A defect pair of interstitial O and interstitial O in β-Ga2O3 (space group C2/m, monoclinic) (charge +1, spin 1/2, about C1 symmetry, nucleus: O with 1 O at 1.43 Å and 1 Ga at 1.86 Å, part of the defect, 2.53 Å from the atom with the most spin) was studied in HSE06 (remark: this charge is never the stable one), where its isotropic ¹⁷O hyperfine coupling a equals -0.34 MHz, its axial ¹⁷O hyperfine coupling b (A∥ = a + 2b) equals -1.72 MHz, its quadrupole coupling eQVzz/h of ¹⁷O equals -19.7 MHz, its field-gradient asymmetry η equals 0.42, its net spin on the atom (in its Voronoi cell) equals 0.006 electrons and its net p spin on the atom (in its PAW sphere) equals 0.006 electrons.
the reaction RuH2* → RuH* + H* on Ru/Si-terminated CsCl-type RuSi(110) was studied in r²SCAN+rVV10//rev-vdW-DF2 (remark: the same calculation in rev-vdW-DF2 missed its lab check), where its activation barrier from the adsorbed reactant equals 0.55 eV.
the gas-phase reaction Al(iPr-amd)(C2H5)2 → Al(iPr-amd) + CH3CH2CH2CH3 (iPr-amd: N,N'-diisopropylacetamidinate) was studied in ωB97M(2)//PBE0-D3(BJ) (remark: not checked against measurements), where its reaction enthalpy at 298 K equals 151.8 kJ/mol.
Within HSE06 on r²SCAN+rVV10 geometries, a 4-layer stack of H-MoTe2 in AbA BcB CbC AcA stacking (sites lettered from the bottom, anions in capitals) (remark: not checked against measurements) is found to have a mean electrostatic potential at layer 2's atoms minus layer 1's (from the bottom) of -41.8 mV, a mean electrostatic potential at layer 3's atoms minus layer 2's (from the bottom) of 0.0 mV and a mean electrostatic potential at layer 4's atoms minus layer 3's (from the bottom) of 41.8 mV.
Within a collision-limit estimate on ωB97M-V//PBE0-D3(BJ), the gas-phase reaction In(CH2tBu)Cl2 → InCl2 + CH2tBu (remark: not checked against measurements) is found to have a log10 of an upper bound on the high-pressure rate constant in s⁻¹ (200 °C) of -8.9, a log10 of an upper bound on the high-pressure rate constant in s⁻¹ (300 °C) of -3.8 and a log10 of an upper bound on the high-pressure rate constant in s⁻¹ (400 °C) of -0.2.
Within r²SCAN + spin-orbit coupling + Boltzmann transport with a constant relaxation time, palladium indium arsenide (Pd5InAs) (space group P4/mmm, tetragonal) (r2SCAN structure) (remark: the same calculation in r2SCAN missed its lab check on Hall coefficients for a constant mean free path; a component's sign depends on the scattering that is assumed) is found to have an ordinary weak-field Hall coefficient at 295 K (negative if electron-like) (field along a) of 2.36 ×10⁻¹⁰ m³/C, an ordinary weak-field Hall coefficient at 295 K (negative if electron-like) (field along c) of 3.25 ×10⁻¹⁰ m³/C and an ordinary weak-field Hall coefficient at 295 K (negative if electron-like) (averaged over directions) of 2.66 ×10⁻¹⁰ m³/C.
Ta substitutional at the Mo site of freestanding single-layer 2H-MoS2 was studied in rev-vdW-DF2 (remark: not checked against measurements), where its formation energy when neutral (from bcc Ta and bcc Mo) equals -0.19 eV.
H interstitial in an amorphous In-Zn mixed oxide (In:Zn = 5:1 by moles of metal) (charge -1, with H bonded to In at 1.81 Å, In at 2.13 Å, and 2.38 Å from the nearest O) was studied in r2SCAN (remark: a learned potential made the glass; this method's wavenumbers just missed their lab check), where its highest harmonic wavenumber of H equals 1574 cm-1 and its Bader charge of H equals -0.45 e.
Within HSE06-D3(BJ)//r²SCAN+rVV10, the reaction Hf(CH3)3* + F* → HfF(CH3)3(g) at the added Hf atom (originally bonded to 6 F) on HfF4(100) with one added HfF4 unit (1.52 nm² cell) (remark: not checked against measurements) is found to have a desorption energy of the etch product of 1.66 eV.
the second transition state in the aqueous cleavage of the Si-O bond of Si(OSiH3)(OH)2-OSiH3 (a cluster model of SiO2) by NH2OH (by its O) (3 further explicit waters, etchant at 1 mol/L, associative path; at this point: Si-O breaks) was studied in B3LYP-D4/C-PCM, where its Si-O distance (bond to the leaving group) equals 2.346 Å and its magnitude of the imaginary frequency equals 202 cm-1.
The recoil ejection of F from the surface of initially bare W(110), then modified (added F: 10.6 per nm²) (kick along the outward normal to the F atom, which has 2 F-W bonds to the surface and is outermost, 0.85 nm² cell at 0 K) was studied in r2SCAN (remark: this method missed its lab check on differences between elements' cohesive energies), where its frozen-atom removal energy (to take neutral F far away with every atom frozen) equals 5.30 eV.
Within harmonic transition-state theory on rev-vdW-DF2, the dissociation of adsorbed SiH2Br2 into adsorbed SiHBr2 and H on Si/Ti-terminated C54 TiSi2(131) (a < b < c setting) (remark: this method missed its lab check on barriers; an adsorbate has partly split; the barrier may be too low, as DFT didn't follow the whole path; it probably has a faster way to split) is found to have a log10 of the forward rate constant in s⁻¹ (200 °C) of 10.2, a log10 of the forward rate constant in s⁻¹ (300 °C) of 10.7 and a log10 of the forward rate constant in s⁻¹ (400 °C) of 11.1.
Within PBEsol (partly with r²SCAN force constants) + T-matrix and Boltzmann transport, C on Si's site in β-Si3N4 (space group P63/m) (charge -2, C relaxed off the site, no free-carrier scattering, 1e20 defects/cm³) (remark: the same calculation in r2SCAN missed its lab check on dopants that give free carriers; the defect's scattering is probably a little low; this method makes the pure crystal's conductivity far too high) is found to have a mean phonon-defect scattering rate (2 THz) of 0.63 ns⁻¹, a mean phonon-defect scattering rate (3 THz) of 4.6 ns⁻¹, a mean phonon-defect scattering rate (4 THz) of 9.9 ns⁻¹, a mean phonon-defect scattering rate (6 THz) of 100 ns⁻¹, a mean phonon-defect scattering rate (8 THz) of 130 ns⁻¹ and a mean phonon-defect scattering rate (12 THz) of 140 ns⁻¹.
Within HSE06 on r²SCAN geometries, a Zn atom (bonded to 4 O; 3.74 Å from the defect) at an O vacancy holding one H (charge -1; as H on metal; the missing O was bonded to 3 In and 1 Ga; nearest metals Ga at 1.7 Å, In at 2.4 Å, In at 2.6 Å, In at 2.9 Å and In at 3.4 Å) in amorphous indium gallium zinc oxide with an atomic ratio of In:Ga:Zn = 3:1:1 (remark: such values missed their lab check; a learned potential made the glass; it may ionize in a larger cell; metals trap two of the electrons, and in HSE06 such forms are almost never as stable as charge +1; includes a lasting rearrangement of the glass) is found to have a quadrupole coupling C_Q of ⁶⁷Zn of 39.8 MHz.
Within HSE06, a Cu dopant on a Ti site in anatase TiO2 (charge +1, spin 2, about Cs symmetry) (remark: a lower, rearranged state exists) is found to have a net spin on all the Cu atoms of 1.09 electrons, a net spin on all the O atoms of 2.98 electrons and a net spin on all the Ti atoms of -0.07 electrons.
One Ar atom in Nb2O5 glass (at one cell's bottleneck, in a ring of 7 Nb and 7 O atoms, centred 1.86 Å from the nearest atom of the undisturbed glass, closest contact Ar to O 2.46 Å) was studied in rev-vdW-DF2 on r²SCAN+rVV10 geometries (remark: not checked against measurements; a learned potential made the glass; bonds of the glass change), where its barrier to permeation (highest point of the easiest path through the glass, relative to the free gas) equals 2.30 eV and its barrier to diffusion (highest point of the easiest path through the glass, relative to the lowest site) equals 2.40 eV.